lead zirconium oxide (Pbam, no. 55), calcium at the lead position (Ca<sub>Pb</sub>), Wyckoff letter h, multiplicity 4, 8-fold coordinated by O, mean bond length 2.73 Å; HSE06; most positive thermodynamically stable charge state 2 e
indium gallium zinc oxide (R3m, no. 160), gold at the indium position (Au<sub>In</sub>); DD-RSH-CAM; most positive thermodynamically stable charge state 2 e